Simulation summary

Calculations on defect chalcopyrite cadmium gallium selenide (I-4) with HSE06 yield a theoretical bandgap energy of 2.4 eV. Measurements on CdGa2Se4 (I-4) find a band gap of 2.43 eV (single crystal, photoelectric measurements).
Calculations on naldrettite (Pd2Sb) with LDA yield a mass per unit volume of 11.09 g cm⁻³, an energy above the convex hull of competing phases of -3 meV per atom and a density of states at the Fermi level of 0.23 per eV per atom. In the lab, it shows a density of 10.694 g/cm³ (naldrettite, calculated from X-ray cell).
With r²SCAN+rVV10, we obtain for the (110) surface of Ba2In2O5 (Ima2) a γ_surf of 1.2 J/m^2.
With r²SCAN, we obtain for K2Sn2Se5 (potassium tin selenide) (C2/c) an average volume per atom of 31 Å³/atom.
With r²SCAN, we obtain for an ordered Ba0.5Ca3.5Ta6O19(10-11) slab (R3) a γ_surf of 0.9 J/m^2.
With r²SCAN, we obtain for the (11-21) surface of GdNiZn (P-62m) a r2SCAN-calculated energy of nondissociative adsorption of H2S of -0.64 eV.
Calculations on Cd4BeSe5 (I-4) with r²SCAN+rVV10 yield a smallest vertical gap to the next band up among states near the conduction band edge of 2.95 eV, an electron effective mass in the lightest direction of 0.13 m0, a maximum directional electron effective mass of 0.14 m0, an energy separation between the CBM and the opposite-spin conduction band edge of 0.00 eV, a splitting between the lowest and next conduction bands at the conduction band minimum of 3.12 eV and a minimum splitting between the top two valence bands near the VBM of 0.00 eV.
Calculations on AsS2 (P2_1) with DD-RSH-CAM with spin-orbit coupling yield a theoretical DD-RSH-CAM direct–fundamental gap difference Eg,dir − Eg of 0.00 eV.
Calculations on a (011) slab of Sc2Ge3 (scandium germanide) (Immm) with RPBE yield a N adsorption energy (RPBE) of -0.12 eV.
With the study of a defect in DD-RSH-CAM (with r²SCAN+rVV10's lattice and size correction), we obtain for an interstitial H atom (H_i) in β-germanium diselenide a defect acceptor level above the VBM (DD-RSH-CAM) of 2.10 eV, a deepest defect level from the nearest band edge (DD-RSH-CAM) of 1.15 eV, a depth of the hydrogen interstitial donor level below the conduction band edge, from DD-RSH-CAM of 1.15 eV and a DD-RSH-CAM formation energy of H_i⁺ at the VBM referenced to H2 gas of -0.19 eV.
Calculations on the (111) surface of A15 Mo3Pt (Pm-3n) with r²SCAN yield a work function φ of 4.3 eV.
Calculations on ordered Ge0.125Si0.875 (P-43m) with r²SCAN yield an average volume per atom of 20 Å³/atom.